{"formula": "VSeTe", "case": "isolated sheet, uniaxially strained by +1% along a shortest lattice vector", "xc": "PBEsol", "net magnetic moment [μB/atom]": 0.33}
{"formula": "VYBa2O6", "sg": "No. 225", "xc": "r2SCAN", "net magnetic moment [μB/atom]": 0.00}
{"formula": "CoMnO3", "sg": "R-3", "case": "+1.5% uniaxial strain along [0001]", "xc": "PBEsol", "net magnetic moment [μB/atom]": 0.00, "expt.": "unstrained CoMnO3 (ilmenite, R-3): saturation moment per atom 0.144 μB (extrapolated to 0 K and infinite field)"}
{"formula": "Cu2SbNi3O8", "sg": "No. 186", "xc": "r2SCAN", "net magnetic moment [μB/atom]": 0.45}